DFT results

r2SCAN+rVV10 gives wurtzite-structure GaN containing 25 at.% strontium and 25 at.% titanium relative to total cations (fully relaxed, single Ga24Sr12Ti12N48 SQS) (remark: not checked against measurements) a low-frequency dielectric constant for E ⊥ c, clamped cell of 13.10 and a static dielectric tensor component ε33 at fixed strain of 15.35.

DFT (LDA) predicts that wurtzite-structure GaN containing 16.7 at.% calcium and 16.7 at.% zirconium relative to total cations ((0001) film, in-plane biaxial strain 0%, a single quasi-random Ga32Ca8Zr8N48 configuration) (remark: not checked against measurements) has a low-frequency dielectric constant for E ⊥ c, clamped cell of 11.94 and a static dielectric tensor component ε33 at fixed strain of 14.66.

r2SCAN+rVV10 predicts that wurtzite-structure GaN containing 12.5 at.% zinc and 12.5 at.% germanium relative to total cations (fully relaxed, single Ga36Zn6Ge6N48 SQS) (remark: not checked against measurements) has a low-frequency dielectric constant for E ⊥ c, clamped cell of 10.07 and a static dielectric tensor component ε33 at fixed strain of 11.12.

DFT (r2SCAN) gives wurtzite ZnO with Cd on 8.33% of the cation sites ((0001) film at +3% biaxial strain, one quasi-random Zn44Cd4O48 cell) (remark: not checked against measurements) a low-frequency dielectric constant for E ⊥ c, clamped cell of 9.79 and a static dielectric tensor component ε33 at fixed strain of 10.90.